Calculated properties

## tetragonal La<sub>2</sub>IrPt<sub>3</sub>Al<sub>4</sub> (P-4m2)
DFT (r2SCAN) results
shear modulus: 38.1 GPa
Young's modulus: 104 GPa
Poisson ratio: 0.37
density: 10 g/cm³
hydrostatic bulk modulus: 130 GPa
universal anisotropy index: 0.43